## Cs1 La1 Te3 Zn1 (space group Cmcm)
DFT-r2SCAN results
ion-clamped dielectric constant (r²SCAN): 5.84

## Ca16 Cr15 O48 S1 (space group P-1)
r2SCAN+U results
remark: the magnetic order is undecided
net magnetization: 0.10 μ_B/atom

## Ca1 O8 P2 Sr2 (space group R-3m)
DFT-r2SCAN results
bulk elastic modulus: 101 GPa

## Dy2CuGe2O8 (space group Cm)
DFT-r2SCAN results
remark: 4f levels left out
calculated bandgap: 1.59 eV

## Li1 Se2 Sn1 (space group Cm)
DFT-HSE06 results
cell volume per atom: 26.8 Å³/atom

## ZnInSbSe (space group R3m), (11-20) surface
r2SCAN+rVV10 results
γ_surf: 0.34 J/m2

## In4 O12 Sn3 (space group P-1), Al_Sn center
the study of a defect (r2SCAN, against HSE06's band edges) results
ΔEf of the defect at midgap under optimal growth conditions for its formation: 1.83 eV

## Zr3AsTe3 (space group P63/m), (10-10) surface, slab: large
RPBE results
H adsorption energy (RPBE): -0.60 eV